According to PBEsol (partly with r2SCAN force constants) + T-matrix and Boltzmann transport, Co at an interstitial site (Co_i) in 3C-silicon carbide (defect charge -1, concentration 1e20 cm⁻³, carrier-phonon scattering not included) (remark: the same calculation in r2SCAN missed its lab check on dopants that give free carriers; the defect's scattering is probably a little low) has a mean defect-induced phonon scattering rate at 2 THz of 0.54 ns⁻¹, a mean defect-induced phonon scattering rate at 3 THz of 4.1 ns⁻¹, a mean defect-induced phonon scattering rate at 4 THz of 27 ns⁻¹, a mean defect-induced phonon scattering rate at 6 THz of 280 ns⁻¹, a mean defect-induced phonon scattering rate at 8 THz of 100 ns⁻¹ and a mean defect-induced phonon scattering rate at 12 THz of 41 ns⁻¹.
According to HSE06 (partly with r2SCAN force constants) + T-matrix and Boltzmann transport, substitutional Bi on the Ga site (BiGa) in wurtzite gallium(III) nitride (#186) (defect charge +2, concentration 1e20 cm⁻³, carrier-phonon scattering not included) (remark: the same calculation in r2SCAN missed its lab check on dopants that give free carriers; the defect's scattering is probably a little low; from a small supercell, whose images affect the defect strongly) has a mean defect-induced phonon scattering rate at 1 THz of 0.24 ns⁻¹, a mean defect-induced phonon scattering rate at 1.5 THz of 1.7 ns⁻¹, a mean defect-induced phonon scattering rate at 2 THz of 8.8 ns⁻¹, a mean defect-induced phonon scattering rate at 3 THz of 210 ns⁻¹, a mean defect-induced phonon scattering rate at 4 THz of 69 ns⁻¹ and a mean defect-induced phonon scattering rate at 6 THz of 54 ns⁻¹.
At the PBEsol (partly with r2SCAN force constants) + T-matrix and Boltzmann transport level, substitutional Pb on the In site (PbIn) in zinc blende indium(III) arsenide (defect charge +1, concentration 1e20 cm⁻³, carrier-phonon scattering not included) (remark: the same calculation in r2SCAN missed its lab check on dopants that give free carriers; the defect's scattering is probably a little low; the host's gap nearly or wholly closes in this functional) shows a mean defect-induced phonon scattering rate at 0.5 THz of 0.058 ns⁻¹, a mean defect-induced phonon scattering rate at 1 THz of 2.9 ns⁻¹, a mean defect-induced phonon scattering rate at 1.5 THz of 29 ns⁻¹ and a mean defect-induced phonon scattering rate at 2 THz of 14 ns⁻¹.
At the r2SCAN + T-matrix and Boltzmann transport level, C on O's site in alpha-Al2O3 (R-3c) (neutral, 2 unpaired electrons, 1e20 defects/cm³) (remark: this method missed its lab check; leaves out scattering by the defect's spin or reorientation) shows a mean defect-induced phonon scattering rate at 2 THz of 0.11 ns⁻¹, a mean defect-induced phonon scattering rate at 3 THz of 0.63 ns⁻¹, a mean defect-induced phonon scattering rate at 4 THz of 2.1 ns⁻¹, a mean defect-induced phonon scattering rate at 6 THz of 15 ns⁻¹, a mean defect-induced phonon scattering rate at 8 THz of 57 ns⁻¹ and a mean defect-induced phonon scattering rate at 12 THz of 78 ns⁻¹.
According to HSE06 (partly with r2SCAN force constants) + T-matrix and Boltzmann transport, Se on O's site in bixbyite In2O3 (Ia-3) (charge +4, Se relaxed off the site, like an interstitial beside a vacancy, no free-carrier scattering, 1e20 defects/cm³) (remark: the same calculation in r2SCAN missed its lab check on dopants that give free carriers; the defect's scattering is probably a little low) has a mean defect-induced phonon scattering rate at 0.5 THz of 0.67 ns⁻¹, a mean defect-induced phonon scattering rate at 1 THz of 16 ns⁻¹, a mean defect-induced phonon scattering rate at 1.5 THz of 210 ns⁻¹, a mean defect-induced phonon scattering rate at 2 THz of 270 ns⁻¹, a mean defect-induced phonon scattering rate at 3 THz of 210 ns⁻¹ and a mean defect-induced phonon scattering rate at 4 THz of 200 ns⁻¹.